Calculated properties

CaRhSb2 (P4/nmm), (100) surface, 10.8 Å film by HSE12 -> calculated energy band gap 0.0 eV
TiS3 (P21/m), Al substituting for Ti, 1 in 8 by rVV10 (remark: doubtful) -> net magnetic moment of the simulation cell (spin only) 0.183 μB, largest on-site spin moment 0.020 μB
6R-TaS₂, Ca substitutional on Ta (site 2 of 2), 1 of 8 replaced by HSE06 -> electronic DOS in a window of about ±0.4 eV centered on the Fermi energy 0.292 states/eV per atom
Ge7Si4C3 (R3m), neutral Ge vacancy (site 2 of 7), 42-atom cell by r2SCAN -> electronic DOS in a window of about ±0.4 eV centered on the Fermi energy 0.121 states/eV per atom
tetragonal YCaS₂ (No. 123), (110) surface, 11.0 Å thick film by HSE12s -> electronic DOS in a window of about ±0.2 eV centered on the Fermi energy 0.230 states/eV per atom
γ-PbGe₄O₉, Al substitutional on Ge (site 3 of 3), 1 of 8 replaced by TASK -> calculated widest band gap in the vicinity of the Fermi level 5.346 eV, calculated HOMO-LUMO gap 0.000 eV
orthorhombic AgPd₅ (No. 65) by EAM (force field) -> cell volume per atom 15 Å³/atom
tetragonal Ga₂S₂Te (No. 109), I substitutional on Te, 1 of 6 replaced by r2SCAN -> c-axis lattice parameter 10.12 Å, average bond length at the dopant site (2 nearest neighbors) 2.667 Å, per-atom volume change ΔV/V0 1.767 %
monoclinic MoSrO₄ (No. 14), (001) surface, 7.0 Å thick film by HSE06 -> average nearest-neighbour interatomic distance 1.878 Å, separation of the film's two opposite outermost atomic planes 6.458 Å, minimum distance between any two atoms 1.728 Å
trigonal Ti₄CP₂N (No. 164), (11-20) surface, 6.3 Å thick film by HSEsol (remark: doubtful: it includes the strain energy of another functional's geometry) -> surface energy per unit area 2.5 J/m²
Ga₄TeSeS₂, Sb substitutional on Se in a sheet, 1 of 4 replaced by LDA (remark: doubtful: the moment doesn't fit the electron count, so bands are partly filled on this k-mesh) -> net magnetic moment of the simulation cell (spin only) 0.503 μB, largest on-site spin moment 0.075 μB
cubic CaSrSi (No. 216), (110) surface, 12.9 Å thick film by HSE06 -> surface energy per unit area 0.7 J/m²
MnCo2Se6 (C2/m), sheet, 1 layer by HSE06 -> magnetization M 0.3 Bohr magnetons per atom
monoclinic RbO₈ (No. 12), (100) surface, 10.5 Å thick film by PBEsol -> electronic DOS in a window of about ±0.2 eV centered on the Fermi energy 0.411 states/eV per atom
Sr2Rh3PdGe4 (P-4m2) by r2SCAN -> unit-cell parameter a 4.329 Å, c-axis lattice parameter 10.13 Å
orthorhombic Au₂Rh₆Ti (No. 71) by LDA -> electronic DOS in a window of about ±0.4 eV centered on the Fermi energy 1.174 states/eV per atom
tetragonal MnBaPF (No. 129), (100) surface, 3.9 Å thick film by HSE06 -> electronic DOS in a window of about ±0.2 eV centered on the Fermi energy 0.186 states/eV per atom, DOS spin polarization near EF -0.69 %, largest on-site spin moment 3.974 μB
Heusler AlNi₂Ti, (110) surface, 6.2 Å thick film by r2SCAN -> workfunction 4.2 eV
Ta4W2Mo3 (P-3m1), (10-10) surface, 7.8 Å film by HSE06 (remark: doubtful: it includes the strain energy of another functional's geometry) -> surface energy per unit area 3.5 J/m²
trigonal RuNb₂ (No. 164), (10-10) surface, 15.6 Å thick film by HSE06 (remark: doubtful: it includes the strain energy of another functional's geometry) -> surface energy per unit area 2.9 J/m²
tetragonal Pt₅Rh₃ (No. 139), Zn substitutional on Pt (next to 8 Pt and 4 Rh), x_Zn = 5% by HSE06 -> electronic DOS in a window of about ±0.4 eV centered on the Fermi energy 1.076 states/eV per atom
cubic BiInTi₆ (No. 200), neutral vacant Bi site, 32-atom cell, μi = μi(pure element) by PBEsol -> energy of formation 3.7 eV
monoclinic AlIn₂PSbAs (No. 6) by PBEsol -> ΔEf -0.2 eV atom⁻¹
triclinic NbTa₃O₁₀ (No. 1), neutral vacant O site (site 8 of 10), 28-atom supercell by HSE06 -> average outward breathing displacement of the defect's nearest neighbours 0.004 Å, largest displacement of a host atom 0.117 Å
triclinic CuN₃C₃H₄Cl (No. 2), neutral C interstitial, 24-atom supercell by r2SCAN+D3(BJ) (remark: doubtful: differences from other cells or methods may come from unequal k-meshes, smearings or other settings) -> largest on-site spin moment 0.368 μB
NaCl-type BaO, H substitutional on O, 1 of 16 replaced by r2SCAN -> substitutional energy 4.8 eV
orthorhombic Au₂GeSb (No. 59), (001) surface, 14.8 Å thick film by MGGAC (remark: doubtful) -> electronic DOS in a window of about ±0.2 eV centered on the Fermi energy 0.383 states/eV per atom
orthorhombic Ag₂Au₆Ge (No. 65), (010) surface, 14.1 Å thick film by r2SCAN+SOC -> surface energy per unit area 1.0 J/m²
orthorhombic CuRb₂Cl₂Br₂ (No. 64), (100) surface, 8.1 Å thick film by LDA+U (remark: doubtful) -> magnetization M 0.1 Bohr magnetons per atom
Sn₄AuCo, (10-10) film, ≈8-Å-thick layer, film plane {211} in the underlying cubic frame, outermost Sn exchanged for In by LDA (remark: doubtful: a label or description may not fit the structure that was computed) -> workfunction 4.3 eV
orthorhombic GaLa₂Te (No. 63) by r2SCAN -> ΔEf -1.3 eV atom⁻¹
In3Ga4AlAs8 (Cm), neutral In vacancy (site 2 of 3), 32-atom cell, from the pure elements by r2SCAN+SOC (remark: doubtful: it includes the strain energy of another functional's geometry) -> energy of formation 3.5 eV